* ZrC (R3m), (11-20) surface, 6.6 Å film: PBE calculated band-gap energy 0.00 eV
* CoCuAl (1 0 0) surface (I4mm, tetragonal), t_film = 5.7 Å: MACE-MPA-0 (machine-learned potential) surface energy σ 1.97 J m-2
* SrCu2O2 (I41/amd): rigid-ion Morse (force field) (remark: doubtful: it relaxed to a cell whose proportions differ from the given one's by over 8%) volume per atom 13.7 Å³ per atom
* In2GaAlO6 (P-6m2, hexagonal), neutral Ga on the In site, pure-element reservoirs, 30-atom supercell: RPBE (remark: doubtful: it includes the strain energy of another functional's geometry) defect formation energy -1.00 eV
* CdHgSeTe (11-20) surface (P3m1, trigonal), t_film = 6.8 Å: r2SCAN ionization potential 5.67 eV
* BN, Si substituting for B in a sheet, 1 in 16: PBE total spin moment ms of the cell 1 μB, maximum site-projected spin moment 0.250 μB
* B1 AgCl, Hg dopant on an Ag site, 25% Hg doping: PBE cell parameter a 5.723 Å, doped-site bond distance d_avg, averaged over the 6 nearest neighbours 2.861 Å, volumetric strain based on volume per atom 6.407 %
* Al4GeO8 (C2/m, monoclinic): PBEsol volume per atom 10.0 Å³ per atom